First-principles data

1. Y₃Ru₂In in P4/mmm: PBEsol bulk modulus 96 GPa
2. Ti₂InO in P6₃/mmc: MACE-MPA-0 (machine-learned potential) bulk modulus 131 GPa